crystal, space group, method, result, experiment
orthorhombic ClCrS₂Sn, Pnma, GGA-PBE, calculated density 4.06 g/cm³; formation energy with respect to competing phases 59 meV per atom; cohesive energy (E_coh) 3.68 eV per atom, -
orthorhombic Hf₂O₆V, Fdd2, GGA-PBE, calculated density 7.00 g/cm³; formation energy with respect to competing phases 93 meV per atom; cohesive energy (E_coh) 7.11 eV per atom; Fermi-level density of states 0.20 per eV per atom, -
MnAsTe, P21/c, r²SCAN, calculated density 5.98 g/cm³; cohesive energy (E_coh) 3.09 eV per atom; Fermi-level density of states 0.22 per eV per atom, -
cubic radium chloride, Fm3̄m, r²SCAN+rVV10, calculated density 4.72 g/cm³; cohesive energy (E_coh) 4.39 eV per atom, RaCl2 (Pnma): density = 4.91 g/cm³